Simulation summary

With rev-vdW-DF2, we obtain for BH2 adsorbed on Mo(321) precovered with 16.2 B per nm² (1.11 nm² cell) (remark: the search may have missed a lower arrangement of the layer) a shortest bond from adsorbate B to surface B of 1.87 Å, a shortest bond from adsorbate B to surface Mo of 2.29 Å, a shortest bond from adsorbate H to surface Mo of 1.93 Å and a longest B-H bond length within the adsorbate of 1.36 Å.